Calculated properties

The point defect S_N in Si2CN4 (Aea2) (Wyckoff 8b site, 1-fold coordinated by C, mean neighbour distance 1.21 Å) was studied in HSE06, where its d_min(S–C), q = +1 equals 1.61 Å, its off-center distance of the S dopant, charge state +1 equals 0.86 Å, its d_min(S–C), q = 0 equals 1.73 Å, its off-center distance of the S dopant, charge state 0 equals 0.73 Å, its d_min(S–Si), q = -1 equals 2.00 Å and its off-center distance of the S dopant, charge state -1 equals 0.82 Å.